{"compound": "α-cristobalite SiO2(101) with 4.9 single silanols per nm²", "system": "etch step (*O)3Si(NH2) + HF(g) + H2O(g) → (*O)2SiF(NH2) + *OH + H2O(g) (HF breaking the Si-O back bond, with H2O as the proton's relay), 1.63 nm² cell", "method": "HSE06-D3(BJ)//r²SCAN+rVV10 with a CCSD(T) cluster correction", "remark": "r2SCAN+rVV10 missed its lab check on barriers; a proton is already shared or passed in the adsorbed state; other bonds change too", "activation energy from the adsorbed state [eV]": 1.40}